With HSE06, we obtain for Ca on Ga's site next to Mn on Ga's site in wurtzite GaN (P63mc) (charge -1, spin 2, about Cs symmetry, nucleus: Ca with 4 N at 2.22 to 2.26 Å, part of the defect, 3.15 Å from the atom with the most spin) (remark: the isotropic part lacks core polarization) a principal ⁴³Ca hyperfine value (smallest in size) of 0.06 MHz, a principal ⁴³Ca hyperfine value (middle in size) of 0.27 MHz and a principal ⁴³Ca hyperfine value (largest in size) of -0.34 MHz.
Calculations on a Li-on-Ga substitution neighboring a Ca-on-Ga substitution (LiGa–CaGa) in beta-gallium oxide (C2/m) (charge 0, spin 1/2, on the Ga site with 4 O at a mean 1.84 Å and the Ga site with 6 O at a mean 2.00 Å, about C1 symmetry, nucleus: Ca with 6 O at 2.15 to 2.44 Å, part of the defect, 2.43 Å from the atom with the most spin) with HSE06 (remark: the isotropic part lacks core polarization) yield a principal ⁴³Ca hyperfine value (smallest in size) of 0.49 MHz, a principal ⁴³Ca hyperfine value (middle in size) of 1.18 MHz and a principal ⁴³Ca hyperfine value (largest in size) of 1.21 MHz.
Calculations on a F-on-O substitution neighboring a Ca-on-Al substitution (FO–CaAl) in α-alumina (R$\bar{3}$c) (charge +1, spin 1/2, about C1 symmetry, nucleus: Ca with 5 O at 2.07 to 2.30 Å and 1 F at 2.10 Å, part of the defect, 4.06 Å from the atom with the most spin) with HSE06 (remark: the isotropic part lacks core polarization) yield a principal ⁴³Ca hyperfine value (smallest in size) of -8.28 MHz, a principal ⁴³Ca hyperfine value (middle in size) of -8.29 MHz and a principal ⁴³Ca hyperfine value (largest in size) of -18.9 MHz.